{"compound": "WTe2SO12", "space_group": "P-1", "method": "r2SCAN+D4", "net spin moment [μB/atom]": 0.00}
{"compound": "Ni8RuPt7", "space_group": "P4/mmm", "method": "DFT-r2SCAN", "net spin moment [μB/atom]": 0.72}
{"compound": "Ag2Ni2AsO6", "space_group": "C2/m", "method": "DFT-r2SCAN", "remark": "the magnetic order is undecided", "net spin moment [μB/atom]": 0.27}
{"compound": "Ta2W2As", "space_group": "I4/mmm", "method": "DFT-r2SCAN", "net spin moment [μB/atom]": 0.00}
{"compound": "CaFeTi(PO4)3", "space_group": "R3c", "method": "DFT-HSE06", "net spin moment [μB/atom]": 0.00}
{"compound": "TcGa31Sn8Sb16Te7I", "space_group": "Cm", "method": "r2SCAN+rVV10", "remark": "the magnetic order is undecided", "net spin moment [μB/atom]": 0.02}
{"compound": "LaCrO3", "space_group": "Pnma", "method": "DFT-r2SCAN", "net spin moment [μB/atom]": 0.00}
{"compound": "Co16BeAl15", "space_group": "Cmmm", "method": "DFT-r2SCAN", "net spin moment [μB/atom]": 0.00}
{"compound": "NaY12Zr2MoO24", "space_group": "R-3", "method": "DFT-r2SCAN", "remark": "the magnetic order is undecided", "net spin moment [μB/atom]": 0.07}
{"compound": "MoSiO5", "space_group": "P2/c", "method": "r2SCAN+U+rVV10", "net spin moment [μB/atom]": 0.00}
{"compound": "Zr2O", "space_group": "Imma", "method": "DFT-r2SCAN", "net spin moment [μB/atom]": 0.00}
{"compound": "CeGe7O16", "space_group": "C2", "method": "DFT-HSE06", "net spin moment [μB/atom]": 0.00}
{"compound": "CrVO3", "space_group": "R-3", "method": "r2SCAN+U", "net spin moment [μB/atom]": 0.00}
{"compound": "La2Pd6Be", "space_group": "Fm-3m", "method": "DFT-r2SCAN", "net spin moment [μB/atom]": 0.00}
{"compound": "Ru2HfGa", "space_group": "R-3m", "method": "DFT-r2SCAN", "net spin moment [μB/atom]": 0.00}
{"compound": "HgSO3F2", "space_group": "P2_1/c", "method": "HSE06+D3", "net spin moment [μB/atom]": 0.00}